Calculated properties

ordered Sn0.25Si0.75O2 [P2/m, no. 10] / PBE0@PBE / theoretical minimum vertical band gap 5.730 eV